Within optB88-vdW, monoclinic NbS2Te2W in Pm (remark: doubtful: it includes the strain energy of another functional's geometry) is found to have an energy of mixing from WSTe and NbSTe in the R3m structure of 3.210 meV/atom.